formula; symmetry; system; method; result; experiment
lithium magnesium niobium oxide (Li2MgNb4O8); R-3m; -; evGW0 from r²SCAN; least direct gap by evGW0 2.69 eV; -
lithium palladium hydride (LiPd3H4); I4/mmm; -; r²SCAN; bulk modulus 141 GPa; -
rubidium hafnium oxide (Rb2HfO3); Cmc21; -; r²SCAN; "density 4.77 g/cm³; energy above competing phases 87 meV/atom; cohesive energy 5.34 eV/atom"; -
Ra4ZrTi2SnO12; R-3m; start: r²SCAN, carriers: holes; G₀W₀@r²SCAN; "assured density-of-states mass of the holes by G0W0 1.62 mₑ; complexity factor of the holes by G0W0 2.0; assured complexity factor of the holes by G0W0 2.0"; -
Y6C2O2N; C2/m; -; r²SCAN; formation energy -1.78 eV/atom; -
As2S3; C2; -; HISS; "theoretical band gap by HISS 2.35 eV; theoretical excess of the least direct gap over the band gap by HISS 0.28 eV"; As2S3 (amorphous, glass): band gap 2.5 eV
C11b niobium disilicide (001) surface; -; -; r²SCAN; work function 4.20 eV; NbSi2 (P6222): work function 4.2 eV
scandium rhenium nitride (Sc3ReN4); Pm-3m; -; GGA-PBEsol; "shear modulus 152 GPa; Young's modulus 381 GPa"; -